Calculated properties

Calculations on S_C at the (111) CTB in silicon carbide (F4̄3m, No. 216) (twinned by rotation, not reflection, net charge 0) with r²SCAN (remark: the charge may not stay on the guest) yield a Bader charge of S (on the site nearest the fault plane) of -1.65 e, a distance from S to its nearest atom (on the site nearest the fault plane) of 2.195 Å, a Bader charge of S (far from the fault) of -1.68 e, a distance from S to its nearest atom (far from the fault) of 2.189 Å and a relaxation volume (far from the fault) of 9.2 Å³.

Calculations on a W_Mo center in molybdenite (molybdenum disulfide) (P6₃/mmc, No. 194) (polytype 2H, measured unit-cell dimensions, charge q = 0) with r²SCAN yield a Bader charge of S (mean over 6 atoms 2.4 Å from the defect's centre) of -0.64 e, a Bader charge of Mo (mean over 6 atoms 3.2 Å from the defect's centre) of 1.24 e and a Bader charge of S (mean over 3 atoms 4.0 Å from the defect's centre) of -0.62 e.

Calculations on an S atom (bonded to H and C, and to Co of the surface) of intact adsorbed EtSH on bare CoSi₂(111) slab whose topmost trilayer is Si–Co–Si (adsorbate coverage of 0.91 per nm²) with r²SCAN on r²SCAN+rVV10 geometries yield a Bader charge of S (ground state) of 0.02 e, a Bader charge of S (with the core hole, counting its charge) of -0.15 e and an adsorbate's gain of Bader electrons with the core hole (which overstates the charge transfer) of 0.66.

With r²SCAN, we obtain for P on Si's site next to S on O's site in alpha-quartz SiO2 (P3221) (charge +1, atom: S with 1 P at 2.00 Å and 1 Si at 2.13 Å, part of the defect) a Bader charge of S (ground state) of -0.98 e.

With r²SCAN on r²SCAN+rVV10 geometries, we obtain for an S atom (in CH3S; bonded to C, and to Si of the surface) of reacted MeSH (split into CH3S (on Si) and H (on Si)) on adsorbate-free Si(100) with buckled Si-Si dimers in a p(2×2) arrangement (adsorbate coverage of 0.85 per nm²) (remark: other products may be lower) a Bader charge of S (ground state) of -0.67 e, a Bader charge of S (with the core hole, counting its charge) of -0.38 e and an adsorbate's gain of Bader electrons with the core hole (which overstates the charge transfer) of 0.34.

Calculations on an S atom (bonded to 2 H, and to Hf of the surface) of intact adsorbed H2S on non-crystalline HfO₂ carrying 6.7 OH per nm² of surface (adsorbate coverage of 0.84 per nm²) with r²SCAN on r²SCAN+rVV10 geometries (remark: one small patch, and a learned potential made the glass) yield a Bader charge of S (ground state) of -0.04 e, a Bader charge of S (with the core hole, counting its charge) of -0.08 e and an adsorbate's gain of Bader electrons with the core hole (which overstates the charge transfer) of 0.19.

With r²SCAN on r²SCAN+rVV10 geometries, we obtain for an S atom (bonded to 4 Mo of the surface) of reacted H2S (split into S (on Mo) and 2 × H (on Mo)) on adsorbate-free Mo(110) (adsorbate coverage of 0.89 per nm²) (remark: other products may be lower) a Bader charge of S (ground state) of -0.88 e, a Bader charge of S (with the core hole, counting its charge) of -0.66 e and an adsorbate's gain of Bader electrons with the core hole (which overstates the charge transfer) of 0.79.

Calculations on an S atom (bonded to 2 C, and to Ru and Al of the surface) of intact adsorbed thiophene on bare RuAl(110) (coverage 1.00 per nm²) with r²SCAN on r²SCAN+rVV10 geometries (remark: at best metastable, as a reacted form is lower) yield a Bader charge of S (ground state) of -0.18 e, a Bader charge of S (with the core hole, counting its charge) of -0.26 e and an adsorbate's gain of Bader electrons with the core hole (which overstates the charge transfer) of 0.89.

With r²SCAN, we obtain for the (Cl_S–V_S) defect complex in 2H-tungsten disulfide (P6₃/mmc, No. 194) (2H polytype, at the measured lattice, charge +1, atom: S with 3 W at 2.39 to 2.41 Å, 3.1 Å from the defect) a Bader charge of S (ground state) of -0.65 e and a change in the Bader charge of S (from the perfect crystal) of 0.03 e.

Calculations on an S atom (bonded to H and C, and to 2 Ru of the surface) of intact adsorbed MeSH on bare Ru(0001) (coverage 0.99 per nm²) with r²SCAN on r²SCAN+rVV10 geometries (remark: at best metastable, as a reacted form is lower) yield a Bader charge of S (ground state) of -0.02 e, a Bader charge of S (with the core hole, counting its charge) of -0.24 e and an adsorbate's gain of Bader electrons with the core hole (which overstates the charge transfer) of 0.81.